NbTaC2 in I41/amd was studied in r²SCAN, where its average energy of the filled Ta d states equals -5.10 eV.
TaNbP2 in Imm2 was studied in r²SCAN, where its average energy of the filled Ta d states equals -3.10 eV.